First-principles data

With r2SCAN, we obtain for the (001) surface of Y3Cu2Zn4 (C2/m) (7.6 Å film) a calculated bandgap of 0.00 eV.
With r2SCAN, we obtain for ordered RhAl0.125Ga0.875 (No. 146) a ρ_calc of 9.938 g/cm^3, a ⟨dNN⟩ of 2.515 angstrom, a cell length a of 6.816 angstrom, a lattice constant c of 16.68 angstrom, a mean bond length at the Al site for 13-fold coordination of 2.759 angstrom and a mean bond length at the Ga site for 13-fold coordination of 2.768 angstrom.